Computed values

Formula, Symmetry, Theory, Result
Na4Be2SnSi6O18·2H2O, C2/c, r2SCAN, conduction-band effective mass 16° off the bc-plane normal 0.67 mₑ; effective electron mass m*_e (⊥ to that direction) 0.58 mₑ
CsMo(SO4)2, P-3, r²SCAN+U, magnetic ordering (Curie) temperature 4.1 K; mean-field ordering temperature 8.6 K; paramagnetic Curie–Weiss temperature 8.6 K; width of the magnon spectrum 2.2 meV